DFT results

r2SCAN ΔSCF on r2SCAN+rVV10 geometries gives a surface Hf atom (bonded to 6 O, and to N of the adsorbate; 1.5 Å below the adsorbate-free surface's top heavy atom; one of 2 alike) beside the adsorbed product of the step O-H* + Ta(NtBu)(NEt2)3 → O-Ta(NtBu)(NEt2)2* + HNEt2 on hydroxylated monoclinic HfO2(-111), with 2.3 terminal OH and 2.3 bridging OH per nm² (coverage 0.76 per nm²) (remark: its lab check passed, but had no case like this; its calibration, in a metal, may not carry over; the product may have lower forms; less sure for a transition metal in a compound) a core-level Hf 4f7/2 binding energy (from the vacuum level of the adsorbate-free surface, calibrated to one measured line) of 21.20 eV.